Calculations on Zn3Pt12Co (space group P4/mmm) with r2SCAN yield an electrons per atom (filled shells, Co 3d) of 7.5, a band centre from the Fermi level (filled shells, Co 3d) of -2.94 eV, an electrons per atom (filled shells, Pt 5d) of 9.0, a band centre from the Fermi level (filled shells, Pt 5d) of -3.43 eV, an electrons per atom (filled shells, Zn 3d) of 10 and a band centre from the Fermi level (filled shells, Zn 3d) of -7.15 eV. Calculations on Ba2SbSe3 (space group Immm) with r2SCAN+rVV10 yield an electrons per atom (filled shells, Ba 5p) of 6.0, a band centre from the Fermi level (filled shells, Ba 5p) of -13.27 eV, an electrons per atom (filled shells, Sb 5s) of 1.9, a band centre from the Fermi level (filled shells, Sb 5s) of -8.50 eV, an electrons per atom (filled shells, Sb 5p) of 2.9 and an electrons per atom (filled shells, Se 4p) of 5.1. With r2SCAN, we obtain for Al4IrRh2La (space group R-3m) an electrons per atom (filled shells, La 5d) of 2.2, a band centre from the Fermi level (filled shells, La 5d) of -1.53 eV, an electrons per atom (filled shells, La 4f) of 0.1, a band centre from the Fermi level (filled shells, La 4f) of -1.30 eV, an electrons per atom (filled shells, Rh 4d) of 8.5 and a band centre from the Fermi level (filled shells, Rh 4d) of -2.77 eV. With r2SCAN, we obtain for ScFe5Ga7 (space group Imm2) an electrons per atom (filled shells, Sc 3d) of 1.9, a band centre from the Fermi level (filled shells, Sc 3d) of -2.09 eV, an electrons per atom (filled shells, Fe 3d) of 6.8, a band centre from the Fermi level (filled shells, Fe 3d) of -2.59 eV, an electrons per atom (filled shells, Ga 4s) of 1.1 and a band centre from the Fermi level (filled shells, Ga 4s) of -6.93 eV. With r2SCAN+rVV10, we obtain for In2ZnS4 (space group R3m) an electrons per atom (filled shells, Zn 3d) of 10, a band centre from the valence band top (filled shells, Zn 3d) of -5.88 eV, an electrons per atom (filled shells, In 5s) of 0.9, a band centre from the valence band top (filled shells, In 5s) of -7.31 eV, an electrons per atom (filled shells, In 5p) of 1.5 and an electrons per atom (filled shells, S 3p) of 4.8. With r2SCAN, we obtain for ScRhAl (space group P-62m) an electrons per atom (filled shells, Sc 3d) of 1.7, a band centre from the Fermi level (filled shells, Sc 3d) of -2.29 eV, an electrons per atom (filled shells, Rh 4d) of 8.5, a band centre from the Fermi level (filled shells, Rh 4d) of -2.85 eV, an electrons per atom (filled shells, Al 3p) of 2.2 and a band centre from the Fermi level (filled shells, Al 3p) of -3.09 eV. With r2SCAN+rVV10, we obtain for K5RbCl6 (space group C2/m) an electrons per atom (filled shells, Rb 4p) of 6.0, a band centre from the valence band top (filled shells, Rb 4p) of -8.07 eV, an electrons per atom (filled shells, K 3p) of 6.0, a band centre from the valence band top (filled shells, K 3p) of -10.83 eV, an electrons per atom (filled shells, Cl 3p) of 5.8 and a band centre from the valence band top (filled shells, Cl 3p) of -0.42 eV. Calculations on Y2SrSe3 (space group P-3m1) with r2SCAN+rVV10 yield an electrons per atom (filled shells, Y 4d) of 2.2, an electrons per atom (filled shells, Se 4p) of 4.8 and a band centre from the Fermi level (filled shells, Se 4p) of -4.92 eV. With r2SCAN, we obtain for Ni2La5Ge5 (space group C2/m) an electrons per atom (filled shells, Ge 4s) of 1.4, a band centre from the Fermi level (filled shells, Ge 4s) of -8.10 eV, an electrons per atom (filled shells, Ge 4p) of 3.0 and a band centre from the Fermi level (filled shells, Ge 4p) of -1.98 eV. With r2SCAN+rVV10, we obtain for C9H13NO3S2 (space group Pmn21) an electrons per atom (filled shells, N 2p) of 2.5, a band centre from the valence band top (filled shells, N 2p) of -6.49 eV, an electrons per atom (filled shells, S 3p) of 2.9 and a band centre from the valence band top (filled shells, S 3p) of -3.13 eV. Calculations on FeScP (space group P-62m) with r2SCAN yield an electrons per atom (filled shells, Sc 3d) of 2.1, a band centre from the Fermi level (filled shells, Sc 3d) of -2.65 eV, an electrons per atom (filled shells, Fe 3d) of 6.9, a band centre from the Fermi level (filled shells, Fe 3d) of -2.06 eV, an electrons per atom (filled shells, P 3p) of 4.0 and a band centre from the Fermi level (filled shells, P 3p) of -4.37 eV. Calculations on C2H3AgN6O2 (space group P21/c) with r2SCAN+rVV10 yield an electrons per atom (filled shells, Ag 4d) of 9.9, a band centre from the valence band top (filled shells, Ag 4d) of -1.72 eV, an electrons per atom (filled shells, C 2p) of 2.6, a band centre from the valence band top (filled shells, C 2p) of -6.34 eV, an electrons per atom (filled shells, O 2p) of 4.5 and a band centre from the valence band top (filled shells, O 2p) of -3.93 eV.